[r2SCAN+rVV10] clean Ru(0001), Si atom (bonded to 4 Cl) of intact adsorbed SiCl4, coverage 0.99 per nm² (remark: at best metastable, as a reacted form is lower): shortest Si–Cl bond length = 2.02 angstrom, longest Si–Cl bond = 2.04 angstrom, perpendicular height above the outermost heavy atom of the adsorbate-free substrate = 3.4 angstrom
[r2SCAN+rVV10] OH-terminated amorphous SiO2 (4.1 OH nm⁻²), Si atom (bonded to 2 Cl, and to O of the surface) of intact adsorbed SiCl2, coverage 0.69 per nm² (remark: one small patch, and a learned potential made the glass; the surface is metastable, as it has a lower form; at best metastable, as a reacted form is lower): shortest Si–Cl bond length = 2.16 angstrom, longest Si–Cl bond = 2.21 angstrom, d(Si–O_surf) = 1.91 angstrom, perpendicular height above the outermost heavy atom of the adsorbate-free substrate = 1.7 angstrom
[r2SCAN+rVV10] clean Cu(111), Si atom (in Cl5Si2; bonded to 3 Cl and Si) of reacted Si2Cl6 (split into Cl5Si2 (on Cu) and Cl (on Cu)), coverage 1.14 per nm² (remark: other products may be lower): shortest Si–Cl bond length = 2.04 angstrom, longest Si–Cl bond = 2.08 angstrom, bond length d(Si-Si) = 2.37 angstrom, perpendicular height above the outermost heavy atom of the adsorbate-free substrate = 3.2 angstrom
[r2SCAN+rVV10] Ir(111), with a quarter layer of O in fcc hollows (2×2), Si atom (in Cl3Si; bonded to 3 Cl, and to O of the surface) of reacted Si2Cl6 (split into Cl2Si (on Ir and O), Cl3OSi (with O from the slab, on Ir) and Cl (on Ir)), coverage 0.98 per nm² (remark: other products may be lower): shortest Si–Cl bond length = 2.01 angstrom, longest Si–Cl bond = 2.08 angstrom, d(Si–O_surf) = 1.60 angstrom, perpendicular height above the outermost heavy atom of the adsorbate-free substrate = 2.5 angstrom
[r2SCAN+rVV10] pristine NiAl (110) facet, Si atom (in Cl3Si; bonded to 3 Cl, and to Ni of the surface) of reacted SiCl4 (split into Cl3Si (on Al and Ni) and Cl (on Al and Ni)), coverage 1.08 per nm² (remark: other products may be lower): shortest Si–Cl bond length = 2.07 angstrom, longest Si–Cl bond = 2.17 angstrom, d(Si–Ni_surf) = 2.18 angstrom, perpendicular height above the outermost heavy atom of the adsorbate-free substrate = 2.1 angstrom
[r2SCAN+rVV10] pristine GaAs (110) facet, Si atom (in Cl3Si; bonded to 3 Cl, and to As of the surface) of reacted SiCl4 (split into Cl3Si (on As) and Cl (on Ga)), coverage 0.74 per nm² (remark: other products may be lower): shortest Si–Cl bond length = 2.02 angstrom, longest Si–Cl bond = 2.07 angstrom, d(Si–As_surf) = 2.32 angstrom, perpendicular height above the outermost heavy atom of the adsorbate-free substrate = 1.5 angstrom
[r2SCAN+rVV10] TiSi2(001) (Strukturbericht C54, clean surface), Si atom (bonded to 4 Cl) of intact adsorbed SiCl4, coverage 0.64 per nm² (remark: the thin slab distorts; the surface is metastable, as it has a lower form; at best metastable, as a reacted form is lower): shortest Si–Cl bond length = 2.01 angstrom, longest Si–Cl bond = 2.06 angstrom, perpendicular height above the outermost heavy atom of the adsorbate-free substrate = 3.6 angstrom
[r2SCAN+rVV10] NH2/NH-terminated a-Si3N4 (4.3 NH2 nm⁻², 4.3 NH nm⁻²), Si atom (bonded to 3 Cl and Si, and to N of the surface) of intact adsorbed Si2Cl6, coverage 0.86 per nm² (remark: one small patch, and a learned potential made the glass; the surface is metastable, as it has a lower form): shortest Si–Cl bond length = 2.06 angstrom, longest Si–Cl bond = 2.25 angstrom, bond length d(Si-Si) = 2.36 angstrom, d(Si–N_surf) = 1.87 angstrom, perpendicular height above the outermost heavy atom of the adsorbate-free substrate = 1.5 angstrom
[r2SCAN+rVV10] bare monoclinic HfO2(-111), Si atom (in Cl4Si2; bonded to 2 Cl and Si, and to O of the surface; one of 2 alike) of reacted Si2Cl6 (split into Cl4Si2 (on Hf and O) and 2 × Cl (on Hf)), coverage 0.76 per nm² (remark: other products may be lower): shortest Si–Cl bond length = 2.02 angstrom, longest Si–Cl bond = 2.05 angstrom, bond length d(Si-Si) = 2.34 angstrom, d(Si–O_surf) = 1.61 angstrom, perpendicular height above the outermost heavy atom of the adsorbate-free substrate = 1.7 angstrom